Simulation summary

DFT-r2SCAN predicts that HfZrNi4B4 [P4/mmm] (no spin) has a B0 of 250 GPa.

DFT-r2SCAN gives Sc3Co2Ga9 [No. 71] a B0 of 105 GPa.

r²SCAN+rVV10 predicts that HfSbTe [No. 71] has a B0 of 85 GPa.

r²SCAN+rVV10 gives Sr5Ca3Si4 [No. 6] a B0 of 36 GPa.

DFT-r2SCAN predicts that BaVO3 [No. 164] has a B0 of 121 GPa.

r²SCAN+U gives CaV2O(PO4)2 [No. 62] a B0 of 100 GPa.

DFT-r2SCAN gives InGa2AlO6 [No. 2] a B0 of 167 GPa.

DFT-r2SCAN gives Ti6ON [No. 163] a B0 of 165 GPa.

DFT-r2SCAN gives wolframite-type ScTaO4 [P2/c] a B0 of 190 GPa.

DFT-r2SCAN predicts that LaMn6Ge6 [No. 65] has a B0 of 72 GPa.

r²SCAN+rVV10 predicts that Mg2ZnTe3 [No. 9] has a B0 of 43 GPa.

DFT-r2SCAN predicts that Sn2TeSe [No. 166] has a B0 of 48 GPa.